Computed values

crystal; symmetry; functional; magnetic moment [μB/atom]
Pb₂SnC₆N₃H₂₄I₇Br₂; P1; optB86b-vdW; 0.00
Mg5SeS4; I4/mmm; r2SCAN meta-GGA; 0.00
V₅B₂S₂; Cmce; GGA-PBEsol; 0.00
Ti₆GaSbH₂; I4/mmm; r2SCAN meta-GGA; 0.00
Ni3Ge2; Pmma; r2SCAN meta-GGA; 0.00
Ti₄O₃NF₄; P4/mmm; r2SCAN meta-GGA; 0.00
Sc₄SeS₃; Cmmm; r2SCAN meta-GGA; 0.00
CaAgBiTe₃; P3m1; r2SCAN meta-GGA; 0.00